Simulation summary

[HSE06 hybrid DFT] silicon-I, nearest-neighbor Ge(Si)–Zn(Si) pair, charge 0, spin 1, about Cs symmetry, nucleus: Si with 4 Si at 2.36 Å, 3.83 Å from the atom with the most spin, mean of 2 alike (remark: the ground state is unsure; the isotropic part lacks core polarization): isotropic ²⁹Si hyperfine coupling a = -6.41 MHz, axial ²⁹Si hyperfine coupling b (A∥ = a + 2b) = -2.46 MHz